| Compound | Symmetry | System | Functional | Remark | Result | measured |
|---|---|---|---|---|---|---|
| Cl4NaPd | P21/c | - | r2SCAN+rVV10 | - | valence band DOS mass 12 m₀; effective density of states at the valence band edge at 300 K 1.1e+21 per cm³; ΔE to next VB (same spin) 0.00 eV | - |
| Ge2Ir2Th | P4/nmm | Ir-193 Mossbauer data | DFT (r2SCAN) | - | mean IS (vs. metallic Ir) 0.07 mm/s | - |
| Li2TlTaS4 | I-42m | - | DFT (r2SCAN) | - | formation energy per atom -1.16 eV atom⁻¹ | - |
| HoLa2Se6Tl3 | C2/m | - | r2SCAN+rVV10 | 4f levels left out | energy above hull (E_hull) 6 meV per atom; ρ 6.94 g/cm3; ΔHf (incl. SOC) -1.593 eV atom⁻¹ | - |
| stibnite S3Sb2 | Pnma | - | hybrid DFT (HSE06) | - | theoretical smallest direct band-gap energy Eg,dir 1.97 eV; theoretical Eg (with SOC) 1.77 eV; theoretical Eg^dir (with SOC) 1.83 eV | smallest direct gap = 1.72 eV (single crystal, direct, optical absorption), band gap = 1.7 eV (orthorhombic, 300 K) |
| BeCu2SnTe4 | I-4 | - | r2SCAN+rVV10 shifted to the HSE06 gap | - | refractive index n (λ → ∞) 3.39; ε_inf 11.5; refractive index at 589 nm 2.94; long-wavelength refractive-index anisotropy 0.033; birefringence at 589 nm 0.091; direct-transition absorption onset at α = 1 × 10⁴ cm⁻¹ 1.03 eV | - |
| La10Se19 | P42/n | - | r2SCAN+rVV10 | - | shear modulus 38.3 GPa; Young's modulus 97.1 GPa; lateral contraction ratio ν 0.27; ρ 6.27 g/cm3; bulk modulus B 69.6 GPa; universal elastic anisotropy (AU) 0.17 | - |
| AlScZr2 | Cmcm | - | DFT (r2SCAN) | - | bare conduction-electron plasma energy Ep 2.69 eV; lowest principal unscreened plasma frequency 2.33 eV; lowest plasmon energy 15.06 eV; absorptance averaged over the solar spectrum in the opaque limit 41 %; visible light transmission (VLT) through a 10 nm film 21 %; hyperbolic bandwidth 0.00 eV | - |